Computed values

Task: estimate the GGA-PBEsol result for Mn3 O7 Zn1 [R-3] (remark: not the ground state).
Answer: largest atomic spin magnetic moment 2.524 Bohr magnetons